First-principles data

- Cu12Ga3Ge (Fmm2), +1% biaxial strain in the (100) plane: GGA-PBEsol theoretical Eg 0.00 eV
- Zn6S5Se (R3m): r²SCAN theoretical Eg 2.17 eV
- K3NaAg2SbBi (P1, #1): PET-OMat-S (machine-learned potential) formation energy -0.35 eV atom⁻¹
- Sc3Hf2N4 (R-3m, #166): GGA-PBEsol electronic DOS in a window of about ±0.2 eV centered on the Fermi energy 0.321 states/eV per atom
- TiP (Fm-3m), on the lattice of ScP: r²SCAN nearest-neighbor distance averaged over all atoms 2.662 Å, average distance from the Ti site to its 6 nearest neighbors 2.662 Å
- CdHgZn3Se5 (Imm2, #44), +2% biaxial strain in the (001) plane: HSE03 theoretical Eg 1.29 eV
- CrGa (Pm-3m, #221), -1.6% uniaxial strain along [111]: AM05 net spin moment 0.00 μ_B/atom
- Ag2ZnGa2S5 (Cm, #8): GGA-PBEsol theoretical minimum direct energy gap 0.498 eV
- ordered Sn0.5Si0.5O2 (Cmmm, #65): SCAN cell volume per atom 9.8 Å3/atom
- RhPd3 (Pmmn, #59): GGA-PBEsol bulk elastic modulus 209 GPa
- Ba3ZnP2O (P4/mmm, #123): SevenNet-l3i5 (machine-learned potential) Voigt–Reuss–Hill shear modulus 13.68 GPa, isotropic Young's modulus in the Voigt–Reuss–Hill (VRH) scheme 36.64 GPa, c11 52.35 GPa, c12 22.78 GPa, c13 24.78 GPa, c33 112.9 GPa
- SnCdTeSe (P4/mmm, #123), at 1 GPa: HSE06 theoretical Eg 0.00 eV
- TaP (I41md), +1.6% uniaxial strain along [110]: OFR2 total energy per atom referenced to zero strain 4.672 meV per atom, tension-positive uniaxial stress 6.192 GPa
- TiTa4Fe5 (P4/mmm, #123), +1.2% biaxial strain in the (001) plane: EAM (force field) cell volume per atom 14.0 Å3/atom
- Zr3TiN (Pm-3m, #221): r²SCAN electronic DOS in a window of about ±0.2 eV centered on the Fermi energy 0.980 states/eV per atom
- ZrAu7 (Fm-3m): HSE06 electronic DOS in a window of about ±0.2 eV centered on the Fermi energy 0.475 states/eV per atom
- Cs2MgI4 (P2_1/m, #11): r²SCAN θD from elastic constants 85.94 K
- Mg2AsN3 (Cmc2_1, #36): DD-r2SCANH strong-absorption onset (α = 10 μm⁻¹) 6.007 eV, reflectivity R(λ = 589 nm) 11.34 %, refractive index at a wavelength of 589 nm 2.015, k at 589 nm 0.000, refractive index at a wavelength of 193 nm 2.703, k at 193 nm 0.296
- Ga5N2P2As (Imm2, #44), -2% uniaxial strain along [010]: GW (G0W0@r2SCAN) theoretical minimum direct energy gap 1.239 eV
- Cu2Au3Ge (Cmmm, #65), on the lattice of Cu2Au3Sn: BEEF-vdW electronic DOS in a window of about ±0.2 eV centered on the Fermi energy 0.329 states/eV per atom
- Rh2NiAgAl4 (Amm2, #38), at 10 GPa: OFR2 electronic DOS in a window of about ±0.2 eV centered on the Fermi energy 0.399 states/eV per atom
- UO3 (Pm-3m): r²SCAN ΔE (vs. P212121 phase) -2.40 meV per atom
- KAsN2 (Fd-3m): HSE06 strong-absorption onset (α = 10 μm⁻¹) 4.153 eV, reflectivity R(λ = 589 nm) 11.87 %, refractive index at a wavelength of 589 nm 2.051, k at 589 nm 0.003, refractive index at a wavelength of 193 nm 2.239, k at 193 nm 0.634
- Fe3CoSi4 (R3, #146): LDA net spin moment 0.15 μ_B/atom